DFT results

Formula & Space group & System & Theory & Result \\
\hline
warwickite-type MgGaO(BO$_{3}$) & - & (010) slab & band alignment in G0W0 (on r²SCAN's bands) & ionisation energy by G0W0 7.81 eV; electron affinity by G0W0 1.21 eV \\
tetragonal tungsten bronze Ba$_{3}$Nb$_{5}$O$_{15}$ & - & - & r2SCAN & formation energy -3.12 eV/atom \\
Cd4Te3Se & Pmm2 & (001) surface & r2SCAN & surface energy 0.37 J/m2 \\
YScSi$_{2}$O$_{7}$ & C2 & - & r2SCAN & formation energy -3.47 eV/atom \\
Ga$_{4}$SnSb$_{2}$Se & I$\bar{4}$ & - & HSE06 & volume 28.1 Å³/atom \\
AgBi$_{3}$S$_{5}$ (110) surface & C2/m & - & r²SCAN+rVV10 & surface energy 0.54 J/m2 \\
MnCuAl2 & P4/mmm & (102) surface & r2SCAN & adsorption energy of whole NH3 in r2SCAN -0.64 eV \\
ordered Sc$_{3.5}$In$_{1.5}$N & I4/mmm & - & r2SCAN & formation energy -1.09 eV/atom \\
K$_{2}$Mg$_{3}$SiP$_{4}$ & Ibam & - & HSE06 & formation energy -0.66 eV/atom \\
Nb$_{4}$N$_{5}$ & I4/m & neutral vacant N site (Va$_\text{N}$), N-rich regime & r2SCAN & formation energy 2.44 eV \\
orthorhombic Cu$_{2}$ZnSiS$_{4}$ (010) surface & - & - & r2SCAN & ionization potential 5.10 eV \\
TbPdAs & Pnma & - & r²SCANh & density 9.80 g/cm³; energy above competing phases -22 meV/atom \\
AuGa$_{24}$B$_{7}$N$_{32}$ & P1 & - & HSE06 & calculated band gap 1.16 eV \\
Ho2MgGe2 & P4/mbm & (211) surface & r2SCAN & work function 3.63 eV \\
Zr$_{5}$Pb$_{2}$C$_{3}$ (01$\bar{1}$2) surface & R$\bar{3}$m & - & r2SCAN & work function 3.58 eV \\
La$_{7}$Ta$_{3}$W$_{4}$O$_{30}$ & R3 & - & r²SCAN+rVV10 & formation energy -3.28 eV/atom \\
Li$_{8}$Mn$_{4}$O$_{11}$ & P1 & - & r2SCAN & volume 8.7 Å³/atom \\
MgBeSi2P4 & I-4 & Ga on Si's site & r²SCAN, against HSE06's band edges & defect's acceptor level, above the valence-band top 0.35 eV; defect's deepest level, from the nearer band edge 0.35 eV \\
Ti5CN4 & R-3m & - & r²SCAN+rVV10 & magnetic moment 0.00 μB/atom \\
Ca2Pd3Cu & R-3m & (01-12) surface & r²SCAN+rVV10 & work function 3.44 eV \\
NaPd$_{2}$Se$_{3}$ & P$\bar{3}$m1 & - & r²SCAN+rVV10 & density 5.94 g/cm³; energy above competing phases 7 meV/atom; cohesive energy 3.61 eV/atom \\
Th$_{2}$Pd & I4/mcm & - & r2SCAN & density 11.86 g/cm³; energy above competing phases 1 meV/atom; cohesive energy 5.84 eV/atom; states at Fermi level 0.97 per eV per atom \\
BaMo3Se3 & P63/m & neutral Se vacancy, Se-rich & r2SCAN & formation energy 3.55 eV \\
Ba$_{3}$CoO$_{5}$ & I4/mcm & O self-interstitial (O$_\text{i}$) & r²SCAN+U & binding energy of one added O atom 0.57 eV; volume that one added O atom takes up 13.2 Å³; change of the cell's net moment with one O atom added 0.00 μB; size of the change of volume on adding one O atom 13.15 Å³ \\